{"compound": "[As(C2H4NO2)(OH)2] species in an aqueous medium", "system": "seesaw, singlet, ligand bound by 1 amine N and 1 carboxyl O; ligand, in any protonation state: glycinate", "method": "ωB97M-V/SMD//B3LYP-D4 with no outer waters", "ligand amine N–As Wiberg bond order": 0.59, "As–O(carboxy) WBI": 0.17, "smallest Wiberg bond order among the As–OH bonds": 0.77, "largest As–hydroxide Wiberg bond order": 0.84}